Computed values

We ran DFT-PBEsol on tetragonal WPdSi2 in P4/mmm and found that its density of states within about 0.2 eV of the Fermi energy is 0.516 states/eV per atom, its mean Fermi velocity ⟨vF⟩ is 4.124 10⁵ m/s, its G_VRH is 38.49 GPa, its E_VRH is 108.7 GPa, its single-crystal elastic constant C11 is 258.9 GPa and its single-crystal elastic constant C12 is 212.6 GPa.
When δ-Al3Ni2 (under uniaxial strain of -1% in the [11-20] direction) is calculated with DFT-HSE06 (remark: without LO-TO splitting), the highest Γ-point phonon frequency is 377 cm^-1.
When Hf3ZrCN3 in Pmmm is calculated with DFT-HSE06 (remark: without LO-TO splitting), the highest Γ-point phonon frequency is 618 cm^-1.
We ran HSE03 on orthorhombic PtRh2Zn in Cmmm and found that its density of states within about 0.2 eV of the Fermi energy is 0.588 states/eV per atom and its mean Fermi velocity ⟨vF⟩ is 6.090 10⁵ m/s.
We ran mBJ on trigonal Sc2InGaO6 in P-3m1 and found that its average electron effective mass is 0.41 m_0.
We ran r2SCAN+SOC on orthorhombic AlSnCu in Ima2 and found that its cell volume per atom is 17 Å³ per atom.
We ran HISS on YIr in P63/mmc (on the lattice of LaIr) (remark: doubtful) and found that its density of states within about 0.2 eV of the Fermi energy is 0.426 states/eV per atom.
We ran DFT-r2SCAN on tetragonal titanium digermanide (TiGe2) in I4/mmm and found that its softest optical mode frequency at q = 0 (negative if unstable) is 125.1 cm^-1.
We ran HSE06+D3(BJ) on monoclinic Sn2TiSe4Te2 in C2/m (under 4.5 GPa) and found that its density of states within about 0.2 eV of the Fermi energy is 0.251 states/eV per atom.
When Sr3BaS4 in Pm-3m is calculated with SevenNet-l3i5+D3(BJ) (machine-learned potential), the bulk modulus K is 48 GPa.
We ran DFT-PBEsol on monoclinic ordered Sn0.25Ge0.75S2 in C2 and found that its static dielectric constant ε0 is 9.
We ran optB86b-vdW on cubic antiperovskite Ca3AuN and found that its density of states within about 0.2 eV of the Fermi energy is 0.516 states/eV per atom.
When monoclinic In2GaAlP4 in Pm (-3% [010] uniaxial strain, lateral dimensions fixed) is calculated with GFN1-xTB (tight binding) (remark: without LO-TO splitting), the highest Γ-point phonon frequency is 397 cm^-1.
When stannite Ag2CoSnS4 is calculated with PBEsol+U, the largest atomic spin magnetic moment is 2.617 μ_B.
When monoclinic Ba2CN2Cl2 in C2/m is calculated with SG4, the average electron effective mass is 0.49 m_0.
When tetragonal ordered Ca0.25Sr0.75S in P4/mmm is calculated with DFT (LDA), the softest optical mode frequency at q = 0 (negative if unstable) is 63.64 cm^-1, the ε∞ (isotropic average) is 5.088, the long-wavelength index of refraction (isotropic average) is 2.256 and the optical birefringence (extraordinary minus ordinary) is 0.002.